DFT results

| Crystal | Case | Method | Remark | Result |
|---|---|---|---|---|
| reaction Ir(MeCp)(chd)* → Ir(chd)* + (MeCp)* on Ir(211) precovered with 1.6 (MeCp) per nm² | 1.82 nm² cell, chd: 1,3-cyclohexadiene | optB88-vdW//rev-vdW-DF2 | the same calculation in rev-vdW-DF2 missed its lab check on clean surfaces' barriers; an adsorbate's ring lies on the surface, and has nearly left its metal | E<sub>a</sub> from the adsorbed reactant 0.31 eV |
| reaction Rh(acac)(cod)* → Rh(CH3C(O)CHC(CH2)O)(cod)* + H* on Rh(111) precovered with 7.6 O per nm² | 1.57 nm² cell, acac: acetylacetonate, cod: 1,5-cyclooctadiene | rev-vdW-DF2 | this method missed its lab check on clean surfaces' barriers; the layer rearranges into a higher form than its reference, and a lower one may exist; the layer has a lower arrangement that the search missed; the search may have missed a lower arrangement of the layer | E<sub>a</sub> from the adsorbed reactant 0.81 eV |
| chd* → cyclo[CH<sub>2</sub>CHCHCHCHCH]* + H* on Ru(0001) with 5.9 CH<sub>3</sub> nm⁻² preadsorbed | 1.02 nm² cell, chd: 1,3-cyclohexadiene | rev-vdW-DF2 | this method missed its lab check on clean surfaces' barriers | E<sub>a</sub> from the adsorbed reactant 0.28 eV; ΔE<sub>a</sub>,app (covered − clean), with gas-phase reference states 1.46 eV |
| HCOOH* dissociation to CHOH* + O* on C<sub>6</sub>H<sub>6</sub>/Mo(110) with 1.7 C<sub>6</sub>H<sub>6</sub> species/nm² | 1.75 nm² surface supercell | r2SCAN+rVV10//rev-vdW-DF2 | the same calculation in rev-vdW-DF2 missed its lab check on clean surfaces' barriers; the barrier may be too high, as the path starts above the reactants' lowest state | E<sub>a</sub> from the adsorbed reactant 0.47 eV; E<sub>a</sub> of the reverse step, with the products adsorbed apart as the reference 1.61 eV |